Simulation summary

HSE06 hybrid DFT run on BaSi2Zn2 (I4/mmm, #139), (100) face, film 4.4 angstroms in thickness finished: near-Fermi-level density of states (DOS, window half-width ≈ 0.2 eV) = 0.225 states/eV per atom
r²SCAN+SOC run on Mo10W (C2/m, #12), (100) face, film 9.5 angstroms in thickness finished: near-Fermi-level density of states (DOS, window half-width ≈ 0.2 eV) = 0.765 states/eV per atom
r²SCAN+D3(BJ) run on IrSnS4 (P2/m), sheet, 1 layer finished: near-Fermi-level density of states (DOS, window half-width ≈ 0.2 eV) = 0.891 states/eV per atom
DFT-LDA run on CuIr2Sc3 (P4/mmm, #123) finished: near-Fermi-level density of states (DOS, window half-width ≈ 0.2 eV) = 0.460 states/eV per atom
DFT-LDA run on SnAsSe3 (P63mc), sheet, 1 layer finished: near-Fermi-level density of states (DOS, window half-width ≈ 0.2 eV) = 0.518 states/eV per atom
MGGAC run on ordered BaSn0.5Ge0.5 (Amm2, #38), (010) face, film 10.3 angstroms in thickness finished: near-Fermi-level density of states (DOS, window half-width ≈ 0.2 eV) = 0.649 states/eV per atom
rMS-RPBEl run on Ti2NbRh3 (P4/mmm), (110) surface, 8.2 Å film finished: near-Fermi-level density of states (DOS, window half-width ≈ 0.2 eV) = 0.826 states/eV per atom
r2SCAN meta-GGA run on CaAg2Zn2 (I4/mmm), (100) surface, 8.2 Å film (remark: doubtful) finished: near-Fermi-level density of states (DOS, window half-width ≈ 0.2 eV) = 0.449 states/eV per atom
HSE06 hybrid DFT run on tantalum diarsenide (TaAs2), slab model of the (101) surface, thickness t ≈ 10 Å finished: near-Fermi-level density of states (DOS, window half-width ≈ 0.2 eV) = 0.334 states/eV per atom
HISS run on MoNb4 (I4/m, #87), (100) face, film 10.9 angstroms in thickness finished: near-Fermi-level density of states (DOS, window half-width ≈ 0.2 eV) = 0.818 states/eV per atom
DFT (PBEsol) run on V2Se3 (P-1), (100) surface, 12.3 Å film (remark: not the ground state; doubtful) finished: near-Fermi-level density of states (DOS, window half-width ≈ 0.2 eV) = 0.551 states/eV per atom, degree of spin polarisation around E_F = 18.66 %, largest local magnetic moment (spin contribution) = 1.544 μ_B
DFT (PBEsol) run on AuMoTi2 (Fm-3m, #225) finished: near-Fermi-level density of states (DOS, window half-width ≈ 0.2 eV) = 0.948 states/eV per atom, mean Fermi velocity ⟨v_F⟩ = 3.139 10⁵ m/s, shear modulus (VRH average) = 64.29 GPa, modulus of elasticity (Hill average) = 172.8 GPa, elastic modulus C11 = 257.5 GPa, elastic modulus C12 = 148.1 GPa
HISS run on Ga5MnSc6 (Immm, #71), (001) face, film 20.8 angstroms in thickness finished: near-Fermi-level density of states (DOS, window half-width ≈ 0.2 eV) = 0.254 states/eV per atom
HSEsol run on AuPt (Cmmm, #65), (100) face, film 6.9 angstroms in thickness finished: near-Fermi-level density of states (DOS, window half-width ≈ 0.2 eV) = 0.414 states/eV per atom
DFT (PBEsol) run on AlCaIr2Nb (I-4m2, #119) finished: near-Fermi-level density of states (DOS, window half-width ≈ 0.2 eV) = 0.812 states/eV per atom
DFT-LDA run on AlCu2Ta (P4/mmm, #123), (110) face, film 10.1 angstroms in thickness finished: near-Fermi-level density of states (DOS, window half-width ≈ 0.2 eV) = 0.632 states/eV per atom
HSE06 hybrid DFT run on La3Al2Sn2 (Immm), (010) surface, 11.4 Å film finished: near-Fermi-level density of states (DOS, window half-width ≈ 0.2 eV) = 0.649 states/eV per atom
r2SCAN meta-GGA run on Co3Ni (I4/mmm) finished: near-Fermi-level density of states (DOS, window half-width ≈ 0.2 eV) = 0.736 states/eV per atom, mean Fermi velocity ⟨v_F⟩ = 4.100 10⁵ m/s, degree of spin polarisation around E_F = -64.19 %, shear modulus (VRH average) = 102.3 GPa, modulus of elasticity (Hill average) = 265.2 GPa, elastic modulus C11 = 277.5 GPa
PBEsol+SOC run on CoIr2Zn (I-4m2, #119) finished: near-Fermi-level density of states (DOS, window half-width ≈ 0.2 eV) = 0.893 states/eV per atom
r2SCAN meta-GGA run on Ta8W (I4/mmm, #139) finished: near-Fermi-level density of states (DOS, window half-width ≈ 0.2 eV) = 1.135 states/eV per atom
r2SCAN meta-GGA run on CHf4N5Zr2 (C2/m, #12), (010) face, film 9.6 angstroms in thickness finished: near-Fermi-level density of states (DOS, window half-width ≈ 0.2 eV) = 0.367 states/eV per atom
HSE06 hybrid DFT run on Ru5W (P-62m, #189) finished: near-Fermi-level density of states (DOS, window half-width ≈ 0.2 eV) = 0.584 states/eV per atom
HSEsol run on Cu3Ni7 (C2/m, #12) finished: near-Fermi-level density of states (DOS, window half-width ≈ 0.2 eV) = 0.277 states/eV per atom, degree of spin polarisation around E_F = -18.47 %, largest local magnetic moment (spin contribution) = 0.886 μ_B
HSE06 hybrid DFT run on MgYNi2Si2 (P-3m1), (10-10) surface, 17.4 Å film finished: near-Fermi-level density of states (DOS, window half-width ≈ 0.2 eV) = 0.394 states/eV per atom